DFT results

Formula	Space group	Theory	ΔH_mix relative to In2S2Se (C2) and In2S2Te (C2) [meV atom⁻¹]
ordered In2S2Te0.5Se0.5	P1, no. 1	DFT-PBE	1.743